{"formula": "zirconium disilicide", "sg": "Cmcm", "case": "He interstitial migration, ∥ [001], fastest axis", "xc": "r2SCAN+rVV10 + harmonic transition-state theory on rescaled r2SCAN geometries and vibrations", "remark": "not checked against measurements; most of the impurity would be trapped at vacancies, so a measured diffusivity would be lower; reaching this path from the most stable site may cost more", "log10 of the diffusivity in m²/s (100 °C)": -22.0, "log10 of the diffusivity in m²/s (400 °C)": -14.9, "log10 of the diffusivity in m²/s (800 °C)": -11.5, "activation energy of diffusion (Arrhenius slope at 400 °C) [eV]": 1.21, "log10 of the diffusion prefactor D0 in m²/s (400 °C)": -5.9}
{"formula": "amorphous In-Ga-Zn oxide (In:Ga:Zn = 3:2:1)", "case": "O atom (neighbours Ga at 1.86 Å (which has 4 O), Ga at 1.98 Å (5 O), In at 2.18 Å (6 O), In at 2.26 Å (5 O); 3.97 Å from the defect) at an O vacancy (charge 0; the missing O was bonded to 2 In and 1 Ga; nearest metals In at 1.7 Å, In at 1.9 Å, Ga at 2.6 Å, Ga at 3.1 Å and Ga at 3.4 Å)", "xc": "DFT (r2SCAN)", "remark": "such values missed their lab check; a learned potential made the glass", "quadrupole coupling C_Q of ¹⁷O [MHz]": -2.05, "field-gradient asymmetry η": 0.58}
{"formula": "niobium trialuminide", "sg": "I4/mmm", "case": "D022 structure, [001] tensile loading, all other stress components relaxed to zero", "xc": "DFT (r2SCAN)", "remark": "past the first instability in r2SCAN", "volume change (at 17.5% tensile strain) [%]": 14.6, "volume change (at 20% tensile strain) [%]": 16.8, "volume change (at 22.5% tensile strain) [%]": 18.9, "volume change (at 25% tensile strain) [%]": 21.2, "volume change (at 27.5% tensile strain) [%]": 23.3, "volume change (at 30% tensile strain) [%]": 25.5}
{"formula": "reaction TiCp2* + H* → Ti(Cp)* + CpH* on Si-terminated C49-TiSi2(021) (axes a < c < b)", "xc": "harmonic transition-state theory on rev-vdW-DF2", "remark": "this method missed its lab check on barriers; the surface itself rearranges; the saddle is only one stage's, and another may be higher; DFT didn't follow the whole path", "log10 of the forward rate constant in s⁻¹ (200 °C, per site at unit coverages)": 2.4, "log10 of the forward rate constant in s⁻¹ (300 °C, per site at unit coverages)": 4.2, "log10 of the forward rate constant in s⁻¹ (400 °C, per site at unit coverages)": 5.5}